Computed values

1. Al₂C₄Ta₅Ti in P3m1, magnesium dopant on a titanium site (Mg(Ti)), 1 out of 4: DFT (PBEsol) density of states within about 0.4 eV of the Fermi energy 0.291 states/eV per atom
2. Nb₃Pd (010) surface in Cmmm, thickness t = 8.7 Å: DFT (PBEsol) density of states within about 0.2 eV of the Fermi energy 1.028 states/eV per atom
3. Co3Zn in R-3m, (11-20) surface, 7.5 Å film: DFT (PBEsol) surface energy γ 2.32 J m⁻²
4. Ca₄IrO₆ in R3̄c, indium dopant on an iridium site (In(Ir)), 1 out of 4: HSE06 hybrid DFT calculated width of the largest electronic gap close to EF 2.016 eV, calculated energy separation between the highest filled and lowest empty states 0.305 eV, net spin magnetic moment per cell 4 μ_B, maximum site-projected spin moment 1.136 μ_B
5. GdLa₂O₃ in P3̄m1: SevenNet-l3i5 (machine-learned potential) volume per atom 16.5 Å3/atom
6. O₂Pb in Pnma, cobalt dopant on a lead site (Co(Pb)), 1 out of 8: r2SCAN+rVV10 density of states within about 0.4 eV of the Fermi energy 0.108 states/eV per atom, spin polarization near EF -63.73 %, net spin magnetic moment per cell 1.085 μ_B, maximum site-projected spin moment 0.770 μ_B
7. HgS₃Zn₂ in R3m, copper dopant on a zinc site (Cu(Zn)) (site 1 of 2), 1 out of 8: HSE06 hybrid DFT (remark: doubtful: it includes the strain energy of another functional's geometry) substitution energy E_sub 2.13 eV
8. Nb₃S₆Sn in P6₃22, antimony dopant on a niobium site (Sb(Nb)) (site 2 of 2), 1 out of 12: DFT (PBEsol) substitution energy E_sub 4.89 eV
9. CrMoNbTa in F4̄3m, silver dopant on a molybdenum site (Ag(Mo)), 1 out of 8: HSE06 hybrid DFT (remark: doubtful: it includes the strain energy of another functional's geometry) substitution energy E_sub 1.28 eV
10. Cs2CaCd2S4 in C2/m, neutral Cd vacancy, 36-atom cell, from the pure elements: r2SCAN meta-GGA ΔEf 3.80 eV
11. Al₁₆Ir₇Ti₆ in Fm3̄m, tantalum dopant on a titanium site (Ta(Ti)), 1 out of 6: mBEEF substitution energy E_sub 0.29 eV
12. GaIr₂Ta (100) surface in I4/mmm, thickness t = 4.0 Å: DFT-LDA (remark: doubtful: it includes the strain energy of another functional's geometry) surface energy γ 2.80 J m⁻²
13. CoMo₂NiSi₂ (112̄0) surface in R3m, thickness t = 7.7 Å: r2SCAN+rVV10 density of states within about 0.2 eV of the Fermi energy 0.886 states/eV per atom
14. Al₃V₅ (100) surface in I4̄m2, thickness t = 7.4 Å: DFT (PBEsol) calculated band gap Eg 0.00 eV
15. AsCaLaSe in R3m: BEEF-vdW conduction-band effective mass 0.38 mₑ
16. Hf₂NbO₈Ti in Cmmm, neutral lithium at an interstitial site (Liᵢ), 24-site supercell: PBEsol+DMFT largest persistent d-electron local moment in the paramagnet 0.831 μ_B, maximum instantaneous local moment of a d shell 1.377 μ_B
17. Al₃RuSc₃Sn₂ (101̄0) surface in P6̄2m, thickness t = 18.0 Å: vdW-DF-cx (remark: doubtful: it includes the strain energy of another functional's geometry) surface energy γ 1.41 J m⁻²
18. B₂MoV in Pmc2₁: HSE06 hybrid DFT calculated band gap Eg 0.00 eV
19. orthorhombic SiAs2 in Pbam, sheet, 2 layers: HISS electron affinity χ 3.64 eV
20. InB4N4P in R3m, neutral N-on-P antisite, 40-atom cell, from the pure elements: WC (remark: doubtful: it includes the strain energy of another functional's geometry) ΔEf -2.32 eV
21. In₃MoZr₄ in P4/mmm, tantalum dopant on a zirconium site (Ta(Zr)) (13-fold site), 1 out of 16: r2SCAN+SOC density of states within about 0.4 eV of the Fermi energy 0.598 states/eV per atom
22. Li2CaAg2P2 in R-3m, (10-11) surface, 10.9 Å film: HSE06 hybrid DFT (remark: doubtful: it includes the strain energy of another functional's geometry) surface energy γ 0.92 J m⁻²
23. B₄MoTi in P6/mmm: r2SCAN meta-GGA cell parameter a 3.042 Å, cell length c 6.423 Å
24. Cr₂MnV in F4̄3m: rMS-RPBEl (remark: doubtful) magnetic moment 0.00 μB per atom
25. BiPu in Fm3̄m: PBEsol+SOC (remark: not the ground state) magnetic moment 2.39 μB per atom
26. AgCoH₆K₂ (112̄0) surface in P3̄m1, thickness t = 11.2 Å: DFT (PBEsol) electron affinity χ 2.17 eV
27. AsP₃ in Cm, two-dimensional (2D) nanosheet, 4-layer slab: rVV10 cleavage energy Ecl 0.40 J m⁻²
28. CaNi₂P₄ in Fddd: r2SCAN+rVV10 formation enthalpy -0.70 eV/atom
29. MgY3Cu8 in Cm, neutral Y vacancy (next to 12 Cu, 1 Mg and 3 Y), 36-atom cell: HSE12s density of states within about 0.4 eV of the Fermi energy 0.492 states/eV per atom
30. Ca₂Pd₃ (101) surface in P4/mbm, thickness t = 10.7 Å: DFT (PBEsol) work function Φ 2.94 eV
31. Al₃Au₂HfPtZr₂ in Amm2, nickel dopant on a gold site (Ni(Au)), 1 out of 8: HSE06 hybrid DFT density of states within about 0.4 eV of the Fermi energy 0.317 states/eV per atom
32. Co₄TaW (101̄0) surface in P3̄m1, thickness t = 8.1 Å: DFT (PBEsol) density of states within about 0.2 eV of the Fermi energy 1.400 states/eV per atom